Calculated properties

[PBEsol] clean Si(001)-2×1, band of the antisymmetric deformation of CH3 bonded to Si (2 modes per cell) at the reacting site after the step SiH3CH3(g) → SiH2CH3* + H* (at neighbouring atoms of two dimers in one row (bare Si and bare Ge)), 2.4 nm² cell (remark: the product may have lower forms): intensity-weighted harmonic frequency ΣI_iω_i/ΣI_i = 1372 cm^-1
[HSE06-D3(BJ)] amorphous SiO2 with 4.1 OH/nm², band of the O-H stretch of hydrogen-bonded OH bonded to Si (the lower in wavenumber of 2 such; one mode per cell), 1.5 nm² cell (remark: such values missed their lab check in r2SCAN+rVV10; one small patch, and a learned potential made the glass): ω_harm = 3505 cm^-1